Calculated properties

amorphous SiO2 with 4.1 OH per nm², carrying the product of O-H* + Mo(C6H6)2 → O-Mo(C6H6)(C6H6·H)*, H2 adsorbed, 1.45 nm² supercell, gas pressure 10 Pa | transition-state theory on optB88-vdW//r2SCAN+rVV10 (remark: not checked against measurements; one patch of a glass that a learned potential made; the precursor's own reaction is doubtful; the slab has a lower form) | log10(equilibrium coverage) of the molecularly adsorbed species at 250 °C, as a fraction of sites and with reactions neglected: -7.9